DFT results

| Compound | Space group | Case | Functional | Remark | Result |
|---|---|---|---|---|---|
| TaTi₄W₅ | P4/mmm | - | DFT (LDA) | - | DOS within ~0.2 eV of E_F 1.454 states/eV per atom |
| MgHfYAg | P4mm | - | DFT (r2SCAN) | - | DOS within ~0.2 eV of E_F 1.061 states/eV per atom; avg. Fermi velocity v_F 2.790 10⁵ m/s |
| Zr2MoGe2 | P4/mbm | +3% biaxial strain in the (100) plane, other dimensions held | WC | doubtful: the k-mesh, or the interpolation on it, may be too coarse | DOS within ~0.2 eV of E_F 0.350 states/eV per atom |
| Pd₃Pt₃Y₂ | Pmmm | +3% biaxial (001) strain at constant perpendicular cell length | DFT-PBEsol | - | DOS within ~0.2 eV of E_F 0.760 states/eV per atom; E(ε) − E(0) 29.77 meV atom⁻¹; mean in-plane normal stress in the tension-positive convention 9.375 GPa |
| Hf₃Rh₄V | I4/mmm | lattice parameters set to Nb₃VRh₄ values | DFT (r2SCAN) | - | DOS within ~0.2 eV of E_F 0.807 states/eV per atom; near-E_F spin polarization 7.25 % |
| CuF₆Tc | R3̄ | lattice parameters set to TcAgF₆ values | SCAN+rVV10 | doubtful: the average over energy may be far from the value at the Fermi level itself, and can even change the other way | DOS within ~0.2 eV of E_F 1.741 states/eV per atom |
| C15 Al₂U | - | under uniaxial strain of +3% in the [001] direction | optB88-vdW | - | DOS within ~0.2 eV of E_F 1.791 states/eV per atom; near-E_F spin polarization 38.63 %; largest atomic spin magnetic moment 2.171 μ_B |
| SrTlO3 | Pm-3m | - | DFT (LDA) | - | DOS within ~0.2 eV of E_F 0.361 states/eV per atom |
| C₂Cr₃ | P4/mbm | biaxially strained by +1% in the (110) plane | DFT-PBEsol | - | DOS within ~0.2 eV of E_F 0.940 states/eV per atom; E(ε) − E(0) 2.736 meV atom⁻¹; mean in-plane normal stress in the tension-positive convention 5.402 GPa |
| Ga₇Ti | Fm3̄m | +1% biaxial (001) strain at constant perpendicular cell length | hybrid DFT (HSE06) | - | DOS within ~0.2 eV of E_F 0.498 states/eV per atom; E(ε) − E(0) 1.744 meV atom⁻¹; mean in-plane normal stress in the tension-positive convention 1.565 GPa |
| CoCu₃Sc₄ | P4/mmm | - | WC | - | DOS within ~0.2 eV of E_F 0.741 states/eV per atom; near-E_F spin polarization 0.50 % |
| Ir₆TiV | P6̄m2 | pressurized to 5 GPa | HSEsol | - | DOS within ~0.2 eV of E_F 0.325 states/eV per atom |
| CoCuO4 | Cmmm | - | DFT (LDA) | - | DOS within ~0.2 eV of E_F 0.839 states/eV per atom; near-E_F spin polarization -3.17 %; largest atomic spin magnetic moment 0.812 μ_B |
| B2 RhTi | Pm-3m | - | TM | - | DOS within ~0.2 eV of E_F 1.423 states/eV per atom; avg. Fermi velocity v_F 3.448 10⁵ m/s |
| B11 TiAu | P4/nmm | +1.6% uniaxial strain along [001], other dimensions held | hybrid DFT (HSE06) | - | DOS within ~0.2 eV of E_F 0.388 states/eV per atom; avg. Fermi velocity v_F 5.854 10⁵ m/s |
| BaNi₂Sb₂Zr | R3m | - | revTPSS | - | DOS within ~0.2 eV of E_F 0.356 states/eV per atom |